Computed values

amorphous In-Ga-Zn oxide (In:Ga:Zn = 3:2:1), In atom (bonded to 5 O; to 6 O without the defect; 2.46 Å from the defect) at an O vacancy holding one H (charge +1; as H on metal; the missing O was bonded to 1 In, 1 Ga and 2 Zn; nearest metals Ga at 1.9 Å, Zn at 2.3 Å, In at 2.5 Å, Zn at 2.6 Å and Ga at 3.2 Å); HSE06 on r²SCAN geometries (remark: such values missed their lab check, which had only other elements; a learned potential made the glass; includes a lasting rearrangement of the glass; the sign means little, as η is near 1); quadrupole coupling C_Q of ¹¹⁵In 154 MHz
a-InGaO (In:Ga = 2:1), In atom (bonded to 6 O; 3.92 Å from the defect) at an O vacancy holding two H (charge 0; as two H on metals; the missing O was bonded to 1 In and 2 Ga; nearest metals Ga at 2.0 Å, Ga at 2.1 Å, In at 2.4 Å, In at 2.9 Å and Ga at 3.6 Å); LAK on r²SCAN geometries (remark: such values missed their lab check, which had only other elements; a learned potential made the glass; the sign means little, as η is near 1); quadrupole coupling C_Q of ¹¹⁵In -130 MHz
a-InGaO (In:Ga = 1:2), In atom (bonded to 5 O and 1 H; to 5 O without the defect; 2.07 Å from the defect) at interstitial H (charge -1; as H on metal; nearest metals Ga at 1.6 Å, In at 2.1 Å, Ga at 2.8 Å, Ga at 2.8 Å and Ga at 2.8 Å); LAK on r²SCAN geometries (remark: such values missed their lab check, which had only other elements; a learned potential made the glass; usually not the lowest form at this charge); quadrupole coupling C_Q of ¹¹⁵In 123 MHz